* bare MgO (100) substrate, F atom (bonded to Xe, and to Mg of the surface) of intact adsorbed XeF2, 0.71 nm⁻² coverage: r2SCAN+rVV10 (remark: at best metastable, as a reacted form is lower) bond length d(F-Xe) 2.04 Å, adsorbate–surface F–Mg bond length 2.13 Å, height above the topmost non-hydrogen atom of the adsorbate-free surface 2.2 Å